Simulation summary

HSE06 gives C on O's site next to W on Hf's site in HfZrO4 (space group Pc) (polar orthorhombic phase, Hf and Zr in alternate (001) planes, charge +1, spin 1/2, on the O site with 2 Hf and 1 Zr at a mean 2.11 Å, about C1 symmetry, nucleus: C with 1 W at 1.85 Å, 1 Hf at 2.36 Å and 1 Zr at 2.36 Å, part of the defect and with the most spin) (remark: this charge is never the stable one) a principal ¹³C hyperfine coupling constant of smallest magnitude of -12.8 MHz, a ¹³C hyperfine tensor eigenvalue with the second-largest absolute value of -14.6 MHz, a ¹³C hyperfine principal value Azz (largest in magnitude) of 118 MHz and a core-polarization correction to the ¹³C Fermi-contact hyperfine coupling of -50.7 MHz.
HSE06 gives a C–N defect pair (CSi–NC) in 3C-CSi (space group F-43m) (3C polytype, charge 0, spin 1/2, about C3v symmetry, nucleus: C with 1 C at 1.56 Å and 3 Si at 1.91 to 1.94 Å, 1.56 Å from the atom with the most spin, mean of 3 alike) a principal ¹³C hyperfine coupling constant of smallest magnitude of -12.9 MHz, a ¹³C hyperfine tensor eigenvalue with the second-largest absolute value of -15.0 MHz, a ¹³C hyperfine principal value Azz (largest in magnitude) of -16.5 MHz and a core-polarization correction to the ¹³C Fermi-contact hyperfine coupling of 1.50 MHz.
HSE06 gives Cr on C's site in C (space group Fd-3m) (charge -1, spin 1/2, about D2d symmetry, nucleus: C with 4 C at 1.54 to 1.56 Å, 2.96 Å from the atom with the most spin, mean of 4 alike) a principal ¹³C hyperfine coupling constant of smallest magnitude of -0.75 MHz, a ¹³C hyperfine tensor eigenvalue with the second-largest absolute value of -0.98 MHz, a ¹³C hyperfine principal value Azz (largest in magnitude) of 1.73 MHz and a core-polarization correction to the ¹³C Fermi-contact hyperfine coupling of 0.13 MHz.
HSE06 gives a C–Ta defect pair (CO–TaZr) in monoclinic O2Zr (space group P2_1/c) (charge 0, spin 1/2, on the O site with 4 Zr at a mean 2.21 Å, about C1 symmetry, nucleus: C with 1 Ta at 2.04 Å and 3 Zr at 2.25 to 2.35 Å, part of the defect and with the most spin) (remark: this charge is never the stable one) a principal ¹³C hyperfine coupling constant of smallest magnitude of -26.2 MHz, a ¹³C hyperfine tensor eigenvalue with the second-largest absolute value of -29.3 MHz, a ¹³C hyperfine principal value Azz (largest in magnitude) of 144 MHz and a core-polarization correction to the ¹³C Fermi-contact hyperfine coupling of -67.9 MHz.
HSE06 predicts that a C–Hf defect pair (CSi–HfSi) in β-N4Si3 (charge +1, spin 1/2, about C1 symmetry, nucleus: C with 3 N at 1.34 to 1.39 Å, part of the defect, 2.67 Å from the atom with the most spin) has a principal ¹³C hyperfine coupling constant of smallest magnitude of -0.61 MHz, a ¹³C hyperfine tensor eigenvalue with the second-largest absolute value of -0.78 MHz, a ¹³C hyperfine principal value Azz (largest in magnitude) of 1.61 MHz and a core-polarization correction to the ¹³C Fermi-contact hyperfine coupling of -0.06 MHz.